Calculated properties

CoHf2N2 (001) surface (I4/mmm), film 5.8 angstroms in thickness by PET-OMat-S (machine-learned potential) -> γ_surf 1.3 J/m2
C3FeSc3 (Cmcm), neutral vacant Sc site (site 1 of 2), 28-site supercell, all Δμ = 0 relative to the elemental phases by PBEsol -> formation energy E_f 4.9 eV
HfO3Sr (R-3c), neutral vacant O site, 30-atom simulation cell by r²SCANh -> calculated largest energy gap near the Fermi level 2.946 eV, calculated energy of the lowest unoccupied state relative to the highest occupied state 1.810 eV; vs experiment: undoped HfO3Sr (cubic perovskite, Pm-3m): band gap 6.1 eV
Hf3O (P6322) by r²SCAN+D3(BJ) (remark: doubtful: it includes the strain energy of another functional's geometry) -> enthalpy of formation -1.5 eV atom⁻¹
Au2GaTe3 (Cc), (010) surface, 13.1 Å film by r²SCAN+SOC (remark: doubtful: it includes the strain energy of another functional's geometry) -> γ_surf 0.3 J/m2
O2V (100) surface (I4/m), film 15.0 angstroms in thickness by HSE06 (remark: doubtful) -> calculated energy band gap 0.4 eV; vs experiment: bulk O2V (monoclinic): band gap 0.7 eV (semiconducting phase below 68 C)
As2CaCo4 (001) surface (P42/mnm), film 9.0 angstroms in thickness by HISS (remark: doubtful: the cells may be in different spin or electronic states, so their differences needn't come from the stated change) -> largest atomic spin magnetic moment 2.169 μB
La4P2SbSe (P2/m), C-for-P substitution (site 1 of 2), on 1 of 8 sublattice sites by r²SCAN -> lattice parameter a 7.524 Å, b lattice parameter 4.345 Å, c 7.640 Å, mean dopant-site bond length (CN = 6) 2.833 Å, ΔV/V (per-atom volumes) -1.139 %
Mg2Zn3S3Te2 (R3m), (11-20) surface, 8.2 Å film by HSEsol -> EA 3.2 eV
Na2TlNbO4 (I-42m), (100) surface, 11.8 Å film by PBEsol -> mean nearest-neighbour (NN) spacing 2.060 Å, slab thickness between the outermost nuclei 10.69 Å, shortest interatomic contact 1.817 Å
Nb2Co2In (P4/mbm), (100) surface, 10.5 Å film by r²SCAN+rVV10 -> workfunction 4.2 eV
ScSi (P21/m) by PBEsol -> density of states N(E) averaged over approximately E_F ± 0.4 eV 0.530 states/eV per atom